{"compound": "MgRhCu₂", "space_group": "P4/mmm, No. 123", "system": "neutral Cu on the Rh site, 32-atom simulation cell", "method": "r²SCAN", "mean radial displacement of the defect's first coordination shell (positive outward) [Å]": -0.010, "largest displacement magnitude among host-lattice atoms [Å]": 0.023}
{"compound": "Cu₃PSe₄", "space_group": "Pmn2₁, No. 31", "system": "Mn substitutional on Cu (site 2 of 2), 1-in-12 replacement", "method": "r²SCAN", "lattice parameter a [Å]": 7.688, "cell parameter along the b axis [Å]": 6.691, "unit-cell edge length c [Å]": 6.466, "⟨d⟩ from the doped site to its 4 NNs [Å]": 2.484, "volume change per atom [%]": 1.912}
{"compound": "ordered In₀.₅Al₀.₅Se", "space_group": "C2/c, No. 15", "system": "(0 0 1) face, film thickness 7.4 Å", "method": "HSE06", "surface energy σ [J m⁻²]": 0.4}
{"compound": "Ge₅Sb₃", "space_group": "Pm3̄m, No. 221", "method": "PET-OMat-S (machine-learned potential)", "remark": "doubtful: the cell and its end members may not have kept one structure", "mixing energy relative to Sb and Ge in the R3̄m structure [meV/atom]": 19.30}